Calculated properties

Calculations on BaCuSe2 (I4/mmm) with r²SCAN yield a formation energy of -1.2 eV/atom.
Calculations on Li2RuF6 (#136) with r²SCAN+rVV10 yield a formation energy of -2.6 eV/atom.